DFT results

molybdenum (Im-3m, no. 229), substitutional Ru
functional: r2SCAN meta-GGA
remark: the same calculation in PBEsol missed its lab check
diagonal component of the isotropic elastic dipole tensor, P11 = P22 = P33 (positive for lattice expansion): -3.4 eV

F in place of one Ti atom 4.2 Å below the TiN(100) surface, F relaxes off the site
functional: RPBE on rescaled rev-vdW-DF2 geometries
remark: the same calculation in rev-vdW-DF2 missed its lab check on pure metals; run without spin, though it may be magnetic
E_sub (F from HF(g) − ½H₂(g), Ti to Ti(s)): 6.17 eV

near-interface O vacancy in SiO₂/Si₃N₄, 4.1 Å deep in a-SiO₂ from interface 2, bonded to 2 Si, for EF at the valence band edge of a-Si₃N₄ and O₂ molecules as the reservoir
functional: HISS
remark: one site in one model; not checked against measurements
defect formation energy in charge state +1: 4.32 eV
defect formation energy in charge state 0: 6.98 eV

P adatom overlayer on Ni/Si-terminated NiSi(111), 1.16 nm² surface supercell
functional: rev-vdW-DF2
remark: not checked against measurements
mean energy of formation per adsorbate from PH₃(g) and H₂(g) at 0.9 per nm²: -1.21 eV
mean energy of formation per adsorbate from PH₃(g) and H₂(g) at 2.6 per nm²: -1.17 eV
mean energy of formation per adsorbate from PH₃(g) and H₂(g) at 5.2 per nm²: -0.97 eV
mean energy of formation per adsorbate from PH₃(g) and H₂(g) at 7.8 per nm²: -0.80 eV
mean energy of formation per adsorbate from PH₃(g) and H₂(g) at 10.4 per nm²: -0.63 eV
mean energy of formation per adsorbate from PH₃(g) and H₂(g) at 13.0 per nm²: -0.54 eV